Calculated properties

When La2Cu2O5 (P42/m) is calculated with a test of r2SCAN's magnetic order (no splitting calculated), the mean AM spin splitting at the HSE06 level is 0.000 eV.
When 2H-BaMnO3 (P63/mmc) is calculated with a test of r2SCAN's magnetic order (no splitting calculated), the mean AM spin splitting at the HSE06 level is 0.000 eV.
When V2PO4N (Cc) is calculated with a study of an altermagnet's splitting in HSE06 (with r2SCAN+rVV10's k-mesh correction), the mean AM spin splitting at the HSE06 level is 0.045 eV.
We ran a test of r2SCAN+U's magnetic order (no splitting calculated) on CrWO4 (I41md) and found that its mean AM spin splitting at the HSE06 level is 0.000 eV.